Simulation summary

| Formula | System | Method | Remark | Result |
|---|---|---|---|---|
| InGaZnO4 in the amorphous state | In atom (neighbours O at 2.10, 2.14, 2.20, 2.28, 2.29 and 2.32 Å; nearest metal Zn at 3.01 Å; 3.93 Å from the defect) at an O vacancy (charge +1; the missing O was bonded to 1 In, 1 Ga and 2 Zn; nearest metals Ga at 1.9 Å, Zn at 2.3 Å, In at 2.4 Å, Zn at 2.4 Å and In at 3.6 Å) | LAK on r²SCAN geometries | a learned potential made the glass; it may ionize in a larger cell; this form is never the stable one in HSE06 | N_s↑ − N_s↓ in the atom's PAW sphere 0.002 electrons; n_p↑ − n_p↓ within the atomic PAW sphere 0.001 electrons; spin-up minus spin-down d occupation in the atom's PAW sphere 0.000 electrons |
| Cl on O's site in amorphous In-Ga-Zn oxide (In:Ga:Zn = 4:2:3) | at an O site originally bonded to In at 2.05 Å, In at 2.10 Å, In at 2.11 Å, Fermi level at the conduction band minimum, against ½Cl2 and ½O2 | HSE06 (relaxed in HSE06) | a learned potential made the glass; not checked against measurements; one site in one model; includes a lasting rearrangement of the glass | defect formation energy E^f[X^q] for q = -1 3.26 eV |